crystal & symmetry & theory & lowest zone-center optical phonon frequency (negative if imaginary) [cm⁻¹] \\
\hline
aluminum orthoarsenate & F-43m, No. 216 & BLYP & -113.3 \\